| Compound | Symmetry | Case | Method | Remark | Result |
|---|---|---|---|---|---|
| CoNi₇ | Fm-3m, No. 225 | - | optB86b-vdW | doubtful: it includes the strain energy of another functional's geometry | heat of formation 0.0 eV/atom |
| InSb₄Te₇ | P-3m1, No. 164 | - | DFT-HSE06 | - | calculated band gap 0.0 eV |
| Cs₃MoO₃H₃ | R3, No. 146 | ε_[1-100] = -1%, uniaxial | DFT-HSE06 | - | CBM effective mass 1.01 m_0 |
| FrCu₃S₂ | P-3m1, No. 164 | - | DFT-PBEsol | - | second-order elastic constant C13 14.68 GPa; second-order elastic constant C33 21.67 GPa; second-order elastic constant C44 15.07 GPa; Hill-averaged Poisson ratio 0.291; polycrystalline longitudinal sound velocity 2.563 km/s; polycrystalline transverse sound velocity 1.392 km/s |
| uranium nitride chloride | P4/nmm, No. 129 | ε_[001] = +1%, uniaxial | DFT-r2SCAN | - | magnetization M 0.7 Bohr magnetons per atom |
| LuNiPb | P63mc | - | TM | - | average DOS within approximately ±0.2 eV of the Fermi level 0.754 states/eV per atom |
| MnBiO₄ | I4₁/amd, No. 141 | +−+− spin arrangement | r2SCAN0 | - | magnetization M 0.0 Bohr magnetons per atom |
| Ti2Cu3Ga | Cmmm | - | DFT-PBEsol | - | density ρ 7.234 g/cm^3; mean nearest-neighbour distance 2.644 Å; a 3.888 Å; length of lattice vector b 11.68 Å; c lattice constant 3.601 Å; mean Ga-site bond distance (CN = 8) 2.655 Å |
| PbCdTe₂ | P3m1, No. 156 | - | rSCAN | - | heat of formation -0.4 eV/atom |
| HfZrPt₂AlBi | I-4, No. 82 | ε_[001] = +2%, uniaxial | PET-OMAD-S+D3(BJ) (machine-learned potential) | - | volume per atom 20 Å³ per atom |
| NaLa₂TlSe₃S | C2/m, No. 12 | C2/m ordering, 50% unlike pairs | DFT-r2SCAN | - | heat of formation -1.9 eV/atom |
| iron diboride | R-3m, No. 166 | - | rMS-RPBEl | - | heat of formation -0.1 eV/atom |